1. bixbyite In2O3 (Ia-3), interstitial O, charge +1, spin 1/2, about C1 symmetry, nucleus: In with 6 O at 2.08 to 2.26 Å, 2.18 Å from the atom with the most spin: PBEsol on HSE06 geometries quadrupole coupling eQVzz/h of ¹¹⁵In 204 MHz, net spin on the atom (in its Voronoi cell) -0.002 electrons